Compound, Space group, Theory, E_above_hull [meV/atom], Cohesive energy (E_coh) [eV per atom], Density ρ [g/cm3], lab value
Gd2Ge2O7, P-1, DFT-r2SCAN, 11, 6.02, 6.56, Gd2Ge2O7 (phase not stated): density = 6.7 g/cm³